Calculated properties

r²SCAN on r²SCAN+rVV10 geometries gives a surface O atom (bonded to 2 H and Hf; donating 2 H bonds to Cl; 0.2 Å above the adsorbate-free surface's top heavy atom) beside intact adsorbed WCl6 on amorphous HfO2 with 6.7 OH per nm² (coverage 0.84 per nm²) (remark: one small patch, and a learned potential made the glass; at best metastable, as a reacted form is lower; a bond of the surface opens) a ground-state partial charge on O from Bader analysis of -1.34 e and an O Bader charge (core-hole state, incl. hole charge) of -0.87 e.
binary-encounter-Bethe (BEB) theory on G0W0 levels//ωB97X-D3(BJ) predicts that gaseous Mo(NtBu)H (name: (tert-butylimido)hydridomolybdenum) (remark: not checked against measurements) has a total electron ionization (EI) cross-section maximum of 20.6 Å² and an electron kinetic energy at the ionisation cross-section peak (E_peak) of 70 eV.
PBEsol on HSE06 geometries gives Cl on O's site next to F on O's site in alpha-Al2O3 (R-3c) (charge +1, spin 1/2, about C1 symmetry, nucleus: O with 4 Al at 1.87 to 1.99 Å, 3.9 Å from the atom with the most spin) (remark: this charge is never the stable one) an isotropic part of the ¹⁷O hyperfine tensor of -41.4 MHz, an A_dip(¹⁷O) (A∥ = A_iso + 2A_dip) of -2.18 MHz and a spin density integrated over the atom's Voronoi cell of 0.023 electrons.
RPBE gives S diffusion along the symmetrical [11̄0] tilt boundary (Σ = 3, (111) boundary plane) in face-centred cubic Ir (remark: the same calculation in r2SCAN missed its lab check; the defect probably lies lower away from the boundary) a relative energy of the S interstitial or interstitialcy, referenced to the most stable S state there of 2.32 eV.
PBEsol (partly with r²SCAN force constants) + T-matrix and Boltzmann transport gives Sr on Ga's site in β-Ga2O3 (C2/m) (octahedral Ga site, charge -1, no free-carrier scattering, averaged over directions) (remark: the same calculation in r2SCAN missed its lab check on dopants that give free carriers; the defect's scattering is probably a little low) a 300 K lattice thermal conductivity at a defect density of 1E17 cm-3 of 17.0 W m-1 K-1, a lattice component of the thermal conductivity at room temperature with 1 × 10¹⁸ defects per cm³ of 16.9 W m-1 K-1, a phononic thermal conductivity at room temperature with 1 × 10¹⁹ defects per cubic centimetre of 16.2 W m-1 K-1, a κ_latt(300 K) at a defect concentration of 1×10²⁰ cm⁻³ of 12.8 W m-1 K-1 and a κ_lat(300 K) at a defect concentration of 1×10²¹ cm⁻³ of 6.72 W m-1 K-1.
PW6B95-D3(BJ)//ωB97X-D3(BJ) gives the reactant complex of the gas-phase ligand exchange MoO2(CH3)Br + Al(CH3)3 → MoO2(CH3)2 + Al(CH3)2Br (singlet) (remark: not checked against measurements) an enthalpy at 298 K with respect to the infinitely separated reactants of -86.6 kJ/mol.
hybrid DFT (HSE06) gives interstitial-type O defect near the boundary of non-crystalline HfO₂ on non-crystalline Al₂O₃ (5.8 Å from interface 1 in a-HfO₂, coordinated by 3 Hf and 1 O in the +2 charge state and by 4 Hf in the -2 charge state) (remark: one site in one model; a metastable level; this method missed its lab check; includes rebonding) a configuration coordinate displacement ΔQ for the +2/+1 transition of 19.3 amu^½ Å.
DFT (r2SCAN) gives an O vacancy holding one H (charge 0; as H on metal; the missing O was bonded to 2 Ga and 1 Zn; nearest metals Zn at 1.7 Å, Ga at 1.9 Å, Ga at 1.9 Å, Ga at 3.1 Å and Zn at 3.3 Å) in amorphous multicomponent oxide with In, Ga and Zn cations in a mole ratio of 1:2:1 (remark: not checked against measurements; a learned potential made the glass; it may ionize in a larger cell; this form is never the stable one in HSE06) a standard deviation of the full EPR spectrum due to In, Ga and H hyperfine splittings of 90.6 mT, an overall ESR hyperfine broadening from In, Ga and H nuclei (standard deviation σ, single dominant nucleus excluded) of 35.0 mT and a spin delocalization (participation ratio, fraction of the ~170-atom cell) of 0.045.
RPBE predicts that Re/Ti(0001) (single adatom) (remark: the same calculation in r2SCAN+rVV10 missed its lab check on barriers) has an adatom migration barrier for hopping in the most favorable direction of 0.245 eV.
hybrid DFT (HSE06) gives interstitial K in α-GeSe (Pnma) (remark: this charge state isn't settled) a distance between K and its nearest neighbor Se in the +1 charge state of 2.78 Å and a distance between K and its nearest neighbor Se in the -1 charge state of 2.82 Å.
DFT (r2SCAN) predicts that a Hf atom (bonded to 5 O at 1.97 to 2.23 Å; bonded to the added O; 2.6 Å into the monoclinic HfO2(001) from the electrode's outer plane) at interstitial O (0.9 Å outside the electrode's outer plane) in a stack of monoclinic HfO2(001) between TiN(111) electrodes (remark: one small model of the interface) has a Bader partial charge q of hafnium (ground state) of 1.97 e and a number of electrons gained by the core-ionized atom in bands within ~1 eV of EF of 0.66.
RPBE on r²SCAN geometries predicts that Pd in solid solution in WN (tungsten mononitride) (#221) (chemical-potential range limited by precipitation of the pure elements or by vacancies forming spontaneously, without other compounds as competing phases) (remark: not checked against measurements) has a Q_int (equilibrium, W-rich, from the most stable site) of 4.57 eV and a Q_int (equilibrium, N-rich, from the most stable site) of 4.91 eV.
LAK on r²SCAN geometries gives a Ga atom (bonded to 4 O at 1.83 to 1.91 Å) in a-In-Ga-O (cation ratio In:Ga = 1:2) (undefected host, quenched structure no. 7) (remark: such values missed their lab check; a learned potential made the glass) a ⁷¹Ga quadrupole coupling constant (C_Q) of 16.7 MHz.
r²SCAN+rVV10 gives a single Ni atom adsorbed on Mo(110) at a biaxial strain of −3% a nearest-neighbor Mo distance at the saddle point of the minimum-barrier hop of 2.33 Å, a transition-state height above the clean surface's topmost atom, for the lowest-barrier hop of 1.86 Å, a Bader charge in the transition state (TS) of the easiest hop of -0.32 e and a magnitude of the adatom's Hirshfeld spin moment at the transition state of the lowest-barrier hop of 0.00 μB.
transition-state theory on r²SCAN+rVV10 gives the ligand transfer F* + SiCl4 → Cl* + SiFCl3, which hands Cl to a top In atom (originally bonded to 3 O and 3 F) on fluorinated bixbyite In₂O₃(111) with 3.4 F/nm² (lateral cell area of 1.78 nm²) (remark: this method missed its lab check on barriers; the reagent may bind far more strongly at the surface's O) a log10(k/s⁻¹) from the adsorbed state at 150 °C of 2.4, a log10(k/s⁻¹) from the adsorbed state at 250 °C of 4.2 and a log10(k/s⁻¹) from the adsorbed state at 350 °C of 5.3.
transition-state theory on r²SCAN+rVV10 gives the reaction O-WF5* + MeNH2 → O-WF4(NHMe)* + HF (co-reactant's ligand exchange; following O-H* + WF6 → O-WF5* + HF; the grafted W is bonded to one O of the surface) on α-cristobalite SiO2(101) with 4.9 single silanols per nm² (1.63 nm² cell) (remark: this method missed its lab check on barriers; a higher saddle may lie on the way; the products lie above the transition state) a log10(k/s⁻¹) from the adsorbed state at 300 °C of 5.8 and a log10(k/s⁻¹) from the adsorbed state at 400 °C of 7.1.